First-principles data

gaseous NHEt⁺, singlet, rearranged, cation of: ethylaminyl radical
functional: ωB97X-D3(BJ)
zero-point energy correction: 2.256 eV